Computed values

We ran r2SCAN meta-GGA on a Si dangling bond (backed by three C) with added SH near the interface of SiO2 on the polar faces of 4H-SiC (distance from interface 1 0.8 Å, within 4H-SiC, (0001) Si-face in contact with SiO2) (remark: one site in one model; one charge is only metastable; a lower structure may be missing; the passivant also bonds to other atoms; the same calculation in HSE06 missed its lab check) and found that its trap energy ET − EV for the +1/0 transition, with EV of 4H-SiC is -0.11 eV.